Simulation summary

Calculations on orthorhombic GaAl4P5 (Imm2) with PBEsol yield a volume of 20 Å³/atom.

With PBEsol, we obtain for the (11-20) surface of AuCu3 (R-3m) (8.1 Å film) a surface energy of 1.4 J/m2.

Calculations on an In substitutional on Mg in η-MgZn2 (P6_3/mmc) (1 in 12) with PBEsol (remark: doubtful) yield a substitution energy of 0.7 eV.

Calculations on a neutral Ni vacancy (site 1 of 2) in orthorhombic CoNi4Si10 (Immm) (30-atom cell, from the pure elements) with PET-OMat-S (machine-learned potential) yield a formation energy of 2.5 eV.